DFT results

* Mg$_3$V$_2$O$_8$ in Cmce, orthorhombic, 600 K: DFT (r2SCAN) heat-carrier mean free path (median) 18 nm, median group speed of heat-conducting phonon modes 4.2 km s⁻¹, median heat-carrier lifetime 4.2 ps
* Sr$_2$AlSi$_3$ in Imm2, orthorhombic: DFT (r2SCAN) EPC constant λ 0.50, proportion of the total e-ph coupling strength λ carried by the three lowest-lying branches 26 %, T$_c$ 1.3 K, superconducting Tc from anisotropic theory 1.5 K, Tc (McMillan) 1.6 K, Allen–Dynes T$_c$ 1.6 K
* Ba2H3I in P-3m1: DFT (r2SCAN) static relative permittivity 11
* Ba$_6$ZrS$_8$ in Fm$\bar{3}$m, cubic, 600 K: r2SCAN+rVV10 lattice thermal conductivity 1.4 W m⁻¹ K⁻¹, κ$_{lat}$ without phonon-isotope scattering 1.4 W m⁻¹ K⁻¹, phonon thermal conductivity for a grain size of 100 nm 0.96 W m⁻¹ K⁻¹, lattice thermal diffusivity 1.1 mm²/s, constant-volume heat capacity 1.25 MJ/(m³ K), anharmonic linewidth/frequency (heat-capacity-weighted, %) 6.2
* CaIn$_2$SnO$_6$ in R3, rhombohedral: DFT (r2SCAN) root-mean-square displacement of Ca along one axis at 0 K 0.045 Å, root-mean-square displacement of In along one axis at 0 K 0.033 Å, root-mean-square displacement of Sn along one axis at 0 K 0.030 Å, root-mean-square displacement of O along one axis at 0 K 0.054 Å
* Cs$_2$MgH$_4$ in Pnma, orthorhombic: DFT (r2SCAN) vibrational free energy at 50 K 85 meV atom⁻¹, vibrational free energy at 100 K 80 meV atom⁻¹, vibrational free energy at 200 K 63 meV atom⁻¹, vibrational free energy at 298 K 38 meV atom⁻¹, vibrational free energy at 600 K -69 meV atom⁻¹, vibrational free energy at 1000 K -262 meV atom⁻¹
* rock-salt CsH, electrons: r2SCAN + SOC Seebeck coefficient S at T = 300 K and doping concentration 1e+18 cm⁻³ -515 uV/K, Seebeck coefficient S at T = 300 K and doping concentration 1e+19 cm⁻³ -319 uV/K, Seebeck coefficient S at T = 300 K and doping concentration 1e+20 cm⁻³ -140 uV/K, Seebeck coefficient S at T = 300 K and doping concentration 1e+21 cm⁻³ -37 uV/K
* Pb$_4$(CO$_3$)Cl$_6$·H$_2$O in P2$_1$/m, monoclinic: r2SCAN+rVV10 H–O nearest-neighbor distance 0.98 Å, C–O nearest-neighbor distance 1.28 Å, Pb–O nearest-neighbor distance 2.49 Å, H–Cl nearest-neighbor distance 2.69 Å, Pb–Cl nearest-neighbor distance 2.84 Å